- first-order saddle point for S diffusion into the ferromagnetic Ni(100) surface, 1.8 S/nm², most stable surface site ↔ most stable subsurface site at 2.15–4.3 Å depth: rev-vdW-DF2 (remark: rough, as the saddle is mainly a motion of other atoms; the saddle leads to a state with a displaced host atom) vibrational frequency of S in the fixed host (lower of two modes across the path) 277 cm⁻¹, vibrational frequency of S in the fixed host (higher of two modes across the path) 403 cm⁻¹